DFT results

Sr₄MgS₅ (I4/mmm) by DD-PBE0 => theoretical smallest direct gap 3.633 eV
ordered In₀.₂Al₀.₈P₀.₄As₀.₆ (Imm2), lattice parameters set to InGa₄P₂As₃ values by PBEsol => theoretical smallest direct gap 0.875 eV
Ba2Bi2O7 (C2/m), -3.6% biaxial strain in the (010) plane by PBEsol => theoretical smallest direct gap 1.224 eV
MgHfN₂ (I4₁/amd) by HSE06 => theoretical smallest direct gap 1.795 eV